When Zr on Hf's site in monoclinic HfO2 in P21/c (neutral, 1e20 defects/cm³, 300 K, relaxation-time approximation) is calculated with r2SCAN + T-matrix and Boltzmann transport (remark: this method missed its lab check; the host's anharmonic force constants fit less well than usual), the frequency below which phonons carry 50% of the heat is 2.3 THz and the phonon MFP at 50% thermal conductivity accumulation is 42 nm.
When one impact of a neutral 6.8 eV Xe atom on clean Pt(111) surface (30° off-normal incidence, aimed along a line 0.97 Å from one top-layer Pt atom and 1.60 Å from another, substrate temperature 0 K) is calculated with r2SCAN molecular dynamics (remark: not checked against measurements; one trajectory, not a mean), the Xe kinetic energy after reflection is 2.77 eV, the fraction of incident energy retained by the reflected Xe is 40.7 %, the exit angle of the scattered Xe from the surface normal is 53 degrees and the angular deflection of the scattered xenon from its initial direction is 99 degrees.
We ran PBEsol on He interstitial at the 1/2⟨111⟩ screw dislocation in molybdenum in Im3̄m (1/2⟨111⟩ dislocation, line along ⟨111⟩, one defect every 8.1 Å along the dislocation) and found that its dNN(He) at the dislocation core is 1.84 Å, its q_Löwdin(He) at the dislocation core is 0.21 e, its lowest-energy site to core center distance is 0.7 Å and its excess Voronoi volume of the lowest-energy site, evaluated in the undecorated dislocation core is 2.8 %.
We ran HSE06 (relaxed in HSE06) on interstitial oxygen in amorphous InGaZnO₄ (at a site where it rests at charge 0 as a peroxide ion, with O bonded to Ga at 2.05 Å, and O bonded to In at 2.15 Å, In at 2.21 Å, In at 2.65 Å) (remark: a learned potential made the glass; not checked against measurements, and a related check on crystals missed; the RPA puts such levels lower in energy; one site in one model) and found that its (2-/0) charge transition level below the CBM is 0.76 eV.
We ran HISS on near-interface V_O, SiO₂ on Si-strained Si₀.₅Ge₀.₅(001) (0.1 Å into the Si0.5Ge0.5 from interface 2, at a site bonded to 2 Si, Fermi level at the VBM of Si0.5Ge0.5, against O2 molecules) (remark: one site in one model; not checked against measurements) and found that its formation energy for a defect charge of 0 is 5.68 eV.
When a free-standing 3.06 nm thick (110) film of Au in Fm-3m (21 atomic layers) is calculated with r2SCAN (remark: this method missed its lab check on elements' work functions), the work function is 4.96 eV.
We ran PBEsol on fcc Ir Σ5 (310)[001] symmetric tilt grain boundary with N segregant (with 1.07 solute atoms per square nanometre) (remark: the same calculation in r2SCAN missed its lab check) and found that its segregation energy at the most stable site, relative to the most stable site in bulk Ir (negative = bound) is -1.68 eV.
When the gas-phase dissociative electron attachment e⁻ + nHexNH2 → NH2CH2CH2CH2CH2 + C2H5⁻ (parent molecule: hexylamine) is calculated with ωB97M-V//ωB97X-D3(BJ) (remark: not checked against measurements), the thermochemical threshold at 0 K is 3.97 eV.